{"compound": "bare Mo(110) surface", "system": "C atom (in C5MoO5; bonded to O and Mo; one of 2 alike) of the adsorbed product of the step Mo(CO)6 → Mo(CO)5* + CO*, surface concentration Γ = 0.89 nm⁻²", "method": "RPBE ΔSCF on r2SCAN+rVV10 geometries", "remark": "its lab check passed, but had no case like this; the product may have lower forms", "C 1s core-electron binding energy (CEBE) from E_F on a scale anchored to one measured line [eV]": 285.60}
{"compound": "TiO2/SiO2 superlattice (rutile phase, (101) stacking)", "system": "stress-free P21 phase, 1/1 cation-plane repeat, a, b, c directions of ideal rutile", "method": "LDA", "remark": "not checked against measurements; the cell is polar, so this may be a frozen ferroelectric's response; undoped rutile TiO2 comes out much too soft", "P_ion (formal charges) [μC/cm²]": 14.7}
{"compound": "Zn-substituted GaAs (F-43m, 1.56% Zn occupancy on the Ga site, 3.4×10²⁰ cm⁻³)", "system": "neutral dopants in a periodic supercell, undoped r2SCAN lattice parameters, without SOC", "method": "TASK on r2SCAN geometries", "remark": "not checked against measurements", "position of the L conduction-band minimum relative to E_c before doping [eV]": 0.338, "change in L-valley energy upon doping, measured from the conduction band edge [eV]": -0.002}
{"compound": "aqueous species IrCl6²⁻", "system": "geometry: octahedral, multiplicity: 2", "method": "B3LYP-D4/C-PCM with no outer waters", "ZPE correction [kJ/mol]": 17.1, "symmetric Ir–L stretch frequency (harmonic) [cm⁻¹]": 323, "coordination number of Ir": 6}
{"compound": "carbon-doped oxide (SiCOH) with two CH3 for every three Si (amorphous Si27C18O45H54 model)", "system": "one N2 molecule", "method": "PBE0-D3(BJ) on r2SCAN+rVV10 geometries", "remark": "not checked against measurements; the glass is a bond-switching model; in some cells the top is approximate, as no saddle converged, or the gas only turns or shifts at the saddle, or what the saddle joins is unconfirmed, or one of the path's saddles is unconfirmed, so the barrier may be too low", "median permeation barrier over 5 cells (highest point on the lowest-barrier path through the glass, relative to the free gas) [eV]": 0.17, "migration barrier from the lowest-energy site to the highest saddle point on the most favorable path through the glass, median across 5 simulation cells [eV]": 0.39}
{"compound": "ferroelectric Pca2_1 Hf0.5Zr0.5O2(001) film sandwiched between Mo(110) electrodes under short-circuit conditions", "system": "8 cation planes thick, ordered alloy, bcc Mo strained to fit the film, abrupt single-domain model, polarization counted from cubic fluorite, with 1/2 O removed and 1/2 N added for each outermost cation at its top interface", "method": "LDA on r2SCAN+rVV10 geometries", "remark": "not checked against measurements; such voltages were far off in lab checks, mostly with the wrong sign", "built-in potential V_bi (n-type Schottky barrier at the top electrode minus that at the bottom, at D = 0) [V]": -0.08}
{"compound": "reaction cod* → cyclo[CCH2CH2CHCHCH2CH2CH]* + H* on Ru(0001)", "system": "cod: 1,5-cyclooctadiene", "method": "optB88-vdW//rev-vdW-DF2", "remark": "the same calculation in rev-vdW-DF2 missed its lab check", "intrinsic activation energy of the surface step, from the adsorbed reactant [eV]": 0.20, "transition-state energy relative to the gas-phase reactant [eV]": -1.84}
{"compound": "surface reaction CH3NC(CH3)NC_ads → CH3CNCH3_ads + CN_ads at the Al/Ni-terminated (110) surface of NiAl", "method": "harmonic transition-state theory on optB88-vdW//rev-vdW-DF2", "remark": "the same calculation in rev-vdW-DF2 missed its lab check on barriers", "log10(k_f/s⁻¹) at 200 °C": 5.0, "log10(k_f/s⁻¹) at 300 °C": 6.3, "log10(k_f/s⁻¹) at 400 °C": 7.2, "300 °C reverse rate constant per site at unit coverages, log10(k/s⁻¹)": 7.0}
{"compound": "a-Si3N4 with 4.3 NH2/nm² and 4.3 NH/nm²", "system": "tetrakis(dimethylamido)hafnium adsorbed on a full inhibitor layer of methanesulfonic acid (bound by MeSO3H + NH2* → CH3SO3* + NH3; 3.4 per nm²), less one molecule per cell,, lateral cell area: 1.16 nm²", "method": "transition-state theory on ωB97M-V//r2SCAN+rVV10", "remark": "not checked against measurements; one patch of a glass that a learned potential made; the slab has a lower form; with estimated vibrations", "log10 of the first-order rate constant for molecular desorption in s⁻¹ at 150 °C": 12.1}
{"compound": "non-crystalline ZrSiO4", "system": "reaction Si-O + H2O → Si-OH + H-O of one molecule with one Si-O bond, one reaction site chosen for a low transition state: 1.67 Å bond, attacked Si 4-fold coordinated by O, leaving O linked to 1 Si and 2 Zr, making angles of 98° and 105° with the bond", "method": "transition-state theory on r2SCAN+rVV10", "remark": "not checked against measurements; a learned potential made the glass; other bonds change too; may be several orders of magnitude too high; the search is unsure in glasses with a metal; includes the molecule's move from another atom, where it may react more easily; rough, as the saddle's unstable mode wasn't resolved; no tunnelling or back reaction", "lg k at 25 °C (rate constant k in s⁻¹, reactant molecule already beside the bond)": 1.4}
{"compound": "W(110) substrate with a pseudomorphic Rh coating", "method": "r2SCAN+rVV10", "lower principal misfit strain (positive if stretched) (against its own fcc (111)) [%]": -3.6, "higher principal misfit strain (positive if stretched) (against its own fcc (111)) [%]": 18.0, "biaxial misfit strain relative to bcc (110) at equal atomic volume (tensile positive) [%]": 5.2}
{"compound": "gas-phase reaction [SrBr2]2 → 2 SrBr2", "method": "a collision-limit estimate on ωB97M(2)//PBE0-D3(BJ)", "remark": "not checked against measurements", "maximum possible log10 k∞ at 200 °C, k∞ in s⁻¹": -6.3, "maximum possible log10 k∞ at 300 °C, k∞ in s⁻¹": -1.8, "maximum possible log10 k∞ at 400 °C, k∞ in s⁻¹": 1.3}
{"compound": "polycrystalline fcc Au interconnect line with no liner", "system": "trench aspect ratio (depth:width) of 2, 295 K, walls fully diffuse, grain size = linewidth", "method": "r2SCAN + a Boltzmann-Landauer line model", "remark": "not checked against measurements; some of the line model's inputs missed their lab checks; the comparison may favor copper; the functionals differ widely on the bulk resistivity; the grain boundaries' resistance may not be converged; the grain boundaries' resistance may depend on the cell", "resistance ratio versus Cu with 1 nm liner at 10 nm trench width": 0.899, "resistance ratio versus Cu with 1 nm liner at 20 nm trench width": 1.17, "resistance ratio versus Cu with 1 nm liner at 50 nm trench width": 1.41}
{"compound": "zinc-blende GeSi", "system": "Co on the Si site (CoSi)", "method": "r2SCAN with HSE06 band edges", "remark": "less sure for a partly filled d or f shell; a charge may not be stable; this method missed its lab check", "(+1/0) thermodynamic transition level above the valence band edge [eV]": 0.01, "(+1/0) thermodynamic transition level below the conduction band edge [eV]": 1.08}
{"compound": "second transition state in the aqueous cleavage of the Si-C bond of SiF3-CH3 (a cluster model of a low-k organosilicate) by water", "system": "2 further explicit waters, in pure water, associative path; at this point: H transfer", "method": "ωB97M-V/SMD//B3LYP-D4", "bond order (Wiberg) of the Si–C linkage to the departing fragment": 0.79, "charge of the central Si in Knizia's intrinsic atomic orbital scheme [e]": 1.95, "IAO charge on the leaving C [e]": -0.96}
{"compound": "SiF4 adsorbed on Si(100)-(2×1) with one NH2 and one H per dimer, all NH2 on the same side of the row", "system": "coverage 0.85 × 10¹⁴ cm⁻², molecular state", "method": "r2SCAN+rVV10", "net Bader charge of the adsorbate [e]": -0.12, "vacuum energy level shift on adsorption [eV]": 0.58}
{"compound": "perovskite SrTiO3 with 1 La for Sr and 1 Li for Sr in 4 formula units", "system": "lowest arrangement found, stress-free, space group Cm, pseudocubic axes a ≤ b ≤ c", "method": "PBEsol", "remark": "the same calculation in r2SCAN+rVV10 missed its lab check; the cell is polar, so this may be a frozen ferroelectric's response; omits the quantum motion that keeps real SrTiO3 non-polar", "soft-mode frequency along the a axis [cm⁻¹]": 98, "b-axis soft-mode frequency [cm⁻¹]": 97, "soft-mode wavenumber along c [cm⁻¹]": 149, "soft-mode share of the a-axis lattice permittivity": 0.16, "ratio of the soft-mode dielectric strength to the ionic permittivity along b": 0.10, "relative weight of the soft mode in the phonon part of the permittivity (E ∥ c)": 0.13}
{"compound": "Hf,C-codoped wurtzite Al0.75Sc0.25N with 2.08% of the cation sites occupied by Hf and 2.08% of the anion sites by C", "system": "zero pressure, one Al35Sc12HfCN47 SQS", "method": "LDA", "stiffened longitudinal acoustic velocity along c [km/s]": 8.71}
{"compound": "HCl adsorbed on low-cristobalite SiO2(101) with a surface Si–CH3 density of 4.9 nm⁻²", "system": "coverage 0.61 × 10¹⁴ cm⁻², molecular state", "method": "RPA+rSE@PBEsol//r2SCAN+rVV10", "remark": "not checked against measurements", "adsorbate binding energy E_b (more negative = stronger binding) [eV]": -0.29}
{"compound": "an extra Li atom in hydrogenated amorphous carbon (a-C:H) with 36% H", "system": "charge 0, mean over cells' lowest sites", "method": "r2SCAN", "remark": "the glass is a bond-switching model; charge or spin leaves the guest in some cells", "QTAIM charge of Li [e]": 0.88, "total spin moment of the cell [μB]": 1}
{"compound": "otherwise uncovered (10-10) surface of Al0.5Ga0.5N", "system": "reaction NH3(g) + CH3* → NH2* + CH4(g) (exchange with a surface group; the molecule's H atom bonds to the surface group's C atom, and the rest of the molecule stays on the surface) at a surface Ga atom, neighbouring N site occupied by H, cell area 1.27 nm²", "method": "r2SCAN+rVV10", "remark": "not checked against measurements; a higher saddle may lie on the way; one random arrangement of the alloy; the barrier may be largely the molecule's release from another site; the saddle covers only a later part of the step", "energy barrier measured from the adsorbed state [eV]": 1.43, "ΔE_TS with reactants at infinite separation as reference [eV]": -0.18, "reverse activation energy from the adsorbed products [eV]": 0.56}
{"compound": "α-Al2O3", "space_group": "R-3c", "system": "interstitial C, net spin 0 μB at charge +4 and 1 μB at charge +3, in a metastable form at charge +4", "method": "HSE06", "remark": "the same atoms are lower as another defect; an unsure charge correction; such barriers missed their lab check, and real ones can be far lower", "classical activation energy for hole capture at charge +3, from the CC diagram [eV]": 0.00, "nonradiative hole capture barrier in the Marcus approximation, charge state +3 before capture [eV]": 0.01}
{"compound": "dissociative electron capture by gaseous MnH2 to give MnH⁻ and atomic hydrogen", "method": "r2SCAN-D4//ωB97X-D3(BJ)", "remark": "not checked against measurements", "thermochemical onset at 0 K [eV]": 2.20}
{"compound": "Ir(CO)4 + H⁺ + 2e⁻ channel in the electron ionization of gas-phase IrH(CO)4", "method": "ωB97M-V//ωB97X-D3(BJ)", "remark": "not checked against measurements", "thermochemical onset at 0 K [eV]": 16.67}